Calculated properties

Na3Y2(BO3)3 (Amm2) by r2SCAN meta-GGA => density-of-states mass of conduction electrons 0.56 mₑ, effective DOS Nc (T = 300 K) 1.1e+19 cm^-3, energy separation between the two lowest conduction bands 1.52 eV, effective mass (holes) 2.7 mₑ, mh* (DOS) 3.0 mₑ, effective valence band density of states (300 K) 1.3e+20 cm^-3
Ca5Sn3S11 (P-1) by r2SCAN+rVV10 => density-of-states mass of conduction electrons 0.75 mₑ, effective DOS Nc (T = 300 K) 1.6e+19 cm^-3, energy separation between the two lowest conduction bands 0.26 eV, effective mass (holes) 1.9 mₑ, mh* (DOS) 3.1 mₑ, effective valence band density of states (300 K) 1.4e+20 cm^-3
RbAgI4 (C2/m) by r2SCAN+rVV10 => density-of-states mass of conduction electrons 1.6 mₑ, effective DOS Nc (T = 300 K) 5.3e+19 cm^-3, energy separation between the two lowest conduction bands 1.87 eV, effective mass (holes) 0.84 mₑ, mh* (DOS) 2.5 mₑ, effective valence band density of states (300 K) 1e+20 cm^-3
ZnNpO4 (Cmmm) by r2SCAN meta-GGA => density-of-states mass of conduction electrons 4.7 mₑ, effective DOS Nc (T = 300 K) 2.6e+20 cm^-3, E(next same-spin CB) − E(lowest CB) 0.09 eV, effective mass (holes) 28 mₑ, mh* (DOS) 18 mₑ, effective valence band density of states (300 K) 2e+21 cm^-3